- a-InGaZnO4 at a low density of 4.75 g/cm³, Zn atom (bonded to 4 O; 3.15 Å from the defect) at interstitial H (charge -1; as H on metal; nearest metals In at 1.8 Å, Ga at 2.8 Å, In at 3.1 Å, In at 3.1 Å and Zn at 3.2 Å): LAK on r2SCAN geometries (remark: such values missed their lab check; a learned potential made the glass; usually not the lowest form at this charge) ⁶⁷Zn quadrupole coupling constant (C_Q) -18.1 MHz
- WNiP2 [P63/mmc], r2SCAN structure: r2SCAN+SOC ballistic-limit conductance per cross-sectional area, current crossing the (0001) plane 0.333 ×10¹⁵ S/m², ballistic-limit conductance per cross-sectional area, current crossing the (10-10) plane 0.341 ×10¹⁵ S/m², ballistic-limit conductance per cross-sectional area, current crossing the (11-20) plane 0.335 ×10¹⁵ S/m², ballistic-limit conductance per cross-sectional area, current crossing the (10-11) plane 0.343 ×10¹⁵ S/m²
- P42/nmc-phase ZrO2 whose cation sites are 9.38% Mn and whose O sites are 4.69% vacant, the vacancies compensating the dopant, cell and ions relaxed to zero stress, single Zr29Mn3O61 SQS cell: r2SCAN+rVV10 (remark: this method missed its lab check; an electronic state is unsure) one third of the trace of the static dielectric tensor at fixed strain 40.7, lowest principal static κ at fixed strain 22.9, second-largest principal static permittivity at constant strain 45.9, largest principal static dielectric constant at fixed strain 53.3
- SiH2F2 adsorbed on C54-TiSi2(111) with Si termination: rev-vdW-DF2 (remark: some starts fell apart, so it may be short-lived) d_min(Si–Ti), adsorbate Si to surface Ti 2.69 Å, nearest-neighbour distance from adsorbate Si to surface Si 2.82 Å, d_min(H–Si), adsorbate H to surface Si 1.82 Å, d_min(H–Ti), adsorbate H to surface Ti 1.83 Å, longest intra-adsorbate F-Si bond length 1.63 Å, longest intra-adsorbate Si-H bond length 1.88 Å
- amorphous 2:3:1 indium-gallium-zinc oxide, In atom (neighbours O at 2.12, 2.14, 2.23 and 2.36 Å; H at 2.03 Å; nearest metal Ga at 2.90 Å; 1.84 Å from the defect) at an O vacancy holding one H (charge 0; as H on metal; the missing O was bonded to 1 In and 2 Ga; nearest metals In at 1.8 Å, Ga at 1.9 Å, Ga at 2.4 Å, Zn at 2.8 Å and In at 3.0 Å): LAK on r2SCAN geometries (remark: a learned potential made the glass; this form is never the stable one in HSE06) local s spin magnetization inside the PAW sphere 0.032 electrons, p-orbital spin population in the atom's PAW sphere 0.028 electrons, local d spin magnetization in the PAW sphere 0.009 electrons
- gas-phase reaction B(tBu)3 → BH(tBu)2 + Me2C=CH2: transition-state theory on ωB97M-V//PBE0-D3(BJ) (remark: not checked against measurements) decadic logarithm of k∞ in s⁻¹ at a temperature of 200 °C -1.1, decadic logarithm of k∞ in s⁻¹ at a temperature of 300 °C 1.4, decadic logarithm of k∞ in s⁻¹ at a temperature of 400 °C 3.2
- HF-modified GaN(0001) (1.0 HF adsorbed per nm², top Ga initially 75% OH-capped and 25% H2O-capped), cell area 1.05 nm²: r2SCAN+rVV10 (remark: the polar slab has an unscreened field; the starting surface has a lower form) Q_Bader (mean, before modification) of surface O that ends up bonded to 1 added H -1.27 e, Q_Bader (mean, after modification) of surface O bonded to 1 added H -1.26 e
- cleavage of the Si–N bond of the silicon nitride cluster model Si(OH)3-NH2 by H3PO4 in aqueous solution, 1 further explicit water, etchant at 1 mol/L, associative path: LC-ωPBE-D3(BJ)/SMD//B3LYP-D4 (remark: this method missed its lab check) G(reactant complex) − G(separated reactants) at 25 °C -17.2 kJ mol⁻¹, Gibbs energy of activation Δ‡G for TS1 measured from the isolated reactants (formation of the Si-O bond, 25 °C) -5.2 kJ mol⁻¹, free energy of the adduct intermediate relative to the isolated reactants at 25 °C -41.8 kJ mol⁻¹, G(TS2) − G(separated reactants) for Si–N bond breaking with H transfer at 25 °C -12.0 kJ mol⁻¹, free energy of the product complex with respect to the isolated reactants at 25 °C -79.5 kJ mol⁻¹
- diamond (carbon), Cl at a substitutional site (ClC), charge 0, spin 3/2, about C2v symmetry, nucleus: Cl with 4 C at 1.72 to 2.05 Å, part of the defect, 2.05 Å from the atom with the most spin: r2SCAN on HSE06 geometries (remark: the ground state is unsure; the isotropic part lacks core polarization; in a test radical the isotropic part was over 25% off the all-electron value) a_iso(³⁵Cl) 360 MHz, anisotropic ³⁵Cl hyperfine parameter b (A∥ = a + 2b) -15.7 MHz
- gaseous InCl(NMe2), name: chloro(dimethylamido)indium: CCSD(T)//ωB97X-D3(BJ) (remark: not checked against measurements) vertical IP 8.47 eV, adiabatic ionisation energy (cation relaxes to weakly associated fragments) 5.25 eV, EA (vertical) 1.76 eV, EA_ad 2.61 eV, VDE of the anion 3.14 eV
- P6_3mc GaN with a substitutional Ge_Ga concentration of 9.2×10²⁰ cm⁻³ (2.08% of Ga sites), periodic neutral impurities, r2SCAN lattice of the undoped host, spin-orbit coupling neglected: DFT (r2SCAN) (remark: not checked against measurements) Fermi energy measured from the bottom of the conduction band in the dopant-free host with as many added electrons and a uniform neutralizing background 1.177 eV
- the reaction CH3C(CH2)(CH3)N* → CH3C(CH)(CH3)N* + H* on Si-terminated hexagonal MoSi2(10-11): rev-vdW-DF2 (remark: this method missed its lab check) reaction barrier measured from the adsorbed reactant 1.04 eV
- P21/c ZrO2 with 12.5% of the cations replaced by Ce, coherent with the (111) plane of the polar phase at +2% biaxial strain, in its own most stable orientation, one SQS supercell (Zr28Ce4O64): r2SCAN+rVV10 mass density 6.150 g/cc, effective polar phonon frequency 319 cm⁻¹
- gaseous MoO2Me, name: methyldioxomolybdenum: CCSD(T)//ωB97X-D3(BJ) (remark: not checked against measurements; a ground state's spin is unsure) EA_ad 1.88 eV, VDE of the anion 2.36 eV
- RuSi(110) (CsCl type, Ru/Si-terminated): cyclo[C(CH2CH3)(SiH2)CHCHCHCH]* → cyclo[C(CH2CH3)(SiH)CHCHCHCH]* + H*: optB88-vdW//rev-vdW-DF2 (remark: not checked against measurements) reaction energy relative to isolated adsorbed species, without coadsorbate interactions 0.20 eV
- amorphous InGaO_x (In/Ga = 2/1), O atom (bonded to 4 In; 2.58 Å from the defect) at interstitial H (charge -1; as a hydroxyl; nearest metals In at 2.4 Å, In at 2.5 Å, In at 2.6 Å, Ga at 2.8 Å and In at 3.1 Å): LAK on r2SCAN geometries (remark: such values missed their lab check; a learned potential made the glass; the structure isn't a minimum in HSE06; it may ionize in a larger cell; metals trap two of the electrons, and in HSE06 such forms are almost never as stable as charge +1) ¹⁷O quadrupole coupling constant (C_Q) -2.07 MHz